Computed values

Formula & Symmetry & Case & experiment & Method & Remark & Result \\
\hline
CdZnP4 & F222 & - & - & PET-OMat-S (machine-learned potential) & - & compression modulus 47 GPa \\
WMo2VS8 & P-6m2 & - & - & SevenNet-l3i5 (machine-learned potential) & doubtful: it includes the strain energy of another functional's geometry & formation energy -0.84 eV per atom \\
TiMoN & I-4m2 & (001)-plane biaxial strain: -0.8% & - & DFT-LDA & - & electronic density of states near the Fermi level (within about 0.2 eV) 0.510 states/eV per atom \\
GaSe (gallium selenide) & - & isolated sheet, uniaxially strained by -1% along a shortest lattice vector & - & DFT (PBE) & without LO-TO splitting & highest optical phonon frequency at Γ 296 cm^-1 \\
ZnSiCl6 & R-3 & - & - & DFT (PBE) & - & average ε_∞ 4.164; n_avg (long-wavelength limit, mean over directions) 2.041; n_e − n_o 0.088 \\
3C-SiC & F-43m & - & bulk modulus 224 GPa (β (cubic)) & PBEsol+D3(BJ) & - & compression modulus 225 GPa \\
NaZnO4 & P2/m & [010] axis strained uniaxially by +1.5% & - & DFT (PBEsol) & - & theoretical bandgap 0.00 eV \\
LaBiIn2O6 & P-3m1 & - & - & DFT (PBEsol) & - & V/N 15.3 Å3/atom \\